DFT results

| Formula | Case | Functional | Remark | Forward barrier E_a,fwd, referenced to the adsorbed reactant [eV] |
|---|---|---|---|---|
| the reaction MoO2Br2* → MoOBr2* + O* on Mo(110) precovered with 5.3 Br per nm² | 1.12 nm² cell | RPBE//rev-vdW-DF2 | the layer rearranges into a higher form than its reference, and a lower one may exist; the saddle has no imaginary mode on a rigid slab; the top lies below the separated reactants or products | -0.11 |
| CH3C(CH)CH3(a) → CH3C(C)CH3(a) + H(a) on the Ru(10-11) facet | - | optB88-vdW//rev-vdW-DF2 | the same calculation in rev-vdW-DF2 missed its lab check | 0.16 |